Calculated properties

Q: What does rVV10 give for Sr3As2O4Te2 in R-3m?
A: The density is 5.452 g/cm³, the mean distance to the nearest neighbour is 2.612 Å, the lattice constant a is 3.750 Å, the lattice constant c is 54.90 Å and the mean distance from the As site to its 6 nearest neighbours is 2.659 Å.

Task: estimate the r2SCAN meta-GGA result for BeHg2Zn2S5 in C222_1.
Answer: density 5.615 g/cm³, mean distance to the nearest neighbour 2.305 Å, lattice constant a 5.427 Å, lattice constant b 28.18 Å, lattice constant c 5.424 Å and mean distance from the Be site to its 4 nearest neighbours 2.147 Å

Task: estimate the r2SCAN meta-GGA result for MgNiPt3S5O3 in Cm.
Answer: density 6.657 g/cm³, mean distance to the nearest neighbour 2.152 Å, lattice constant a 11.31 Å, lattice constant b 6.667 Å, lattice constant c 7.369 Å and β of the conventional cell 128.1 °

Task: estimate the r2SCAN meta-GGA result for chalcopyrite magnesium germanium phosphide.
Answer: density 3.000 g/cm³, mean distance to the nearest neighbour 2.382 Å, lattice constant a 5.757 Å, lattice constant c 10.62 Å and mean distance from the Mg site to its 4 nearest neighbours 2.536 Å
Measurements on MgGeP2 (sphalerite, F-43m) find a density of 2.92 g/cm³ (298 K, X-ray).

Q: What does HSE06 hybrid DFT give for K2Li2TiSe4 in C222?
A: The density is 3.058 g/cm³, the mean distance to the nearest neighbour is 2.667 Å, the lattice constant a is 6.105 Å, the lattice constant b is 13.32 Å, the lattice constant c is 6.086 Å and the mean distance from the Li site to its 4 nearest neighbours is 2.558 Å.

Task: estimate the r2SCAN meta-GGA result for Mg3Pt4Al in I4/mmm.
Answer: density 12.09 g/cm³, mean distance to the nearest neighbour 2.687 Å, lattice constant a 4.149 Å, lattice constant c 14.05 Å and mean distance from the Pt site to its 14 nearest neighbours 2.894 Å

Q: What does r2SCAN meta-GGA give for MgZr2ScRu2 in P4mm?
A: The density is 6.621 g/cm³ and the mean distance to the nearest neighbour is 2.852 Å.

Q: What does r2SCAN meta-GGA give for CuSi2 in Fm-3m?
A: The density is 4.495 g/cm³, the mean distance to the nearest neighbour is 2.431 Å, the lattice constant a is 5.613 Å and the mean distance from the Cu site to its 8 nearest neighbours is 2.431 Å.